DFT results

A C atom (in C6H17HfN2O; bonded to 2 H, N and C; one of 2 alike) of the adsorbed product of the step O-Hf(NEtMe)3* + H2O → O-Hf(NEtMe)2(OH)* + HNEtMe (earlier: Hf(NEtMe)4 binds at O-H and loses NEtMe as HNEtMe) on hydroxylated monoclinic ZrO2 (-111) facet with 4.5 μ-OH groups per nm² (θ = 0.75 nm⁻²) was studied in r²SCAN+rVV10 (remark: the product may have lower forms), where its smallest bond length d(C–H) equals 1.09 Å, its max. C-H bond distance equals 1.10 Å, its length of the C–N bond equals 1.46 Å, its length of the C–C bond equals 1.53 Å and its Δz above the uppermost heavy atom of the adsorbate-free surface equals 3.8 Å.